Calculations on Sn4Cu3(4 0 -1) surface (#12) with DFT-r2SCAN yield a surface energy σ of 0.6 J/m^2.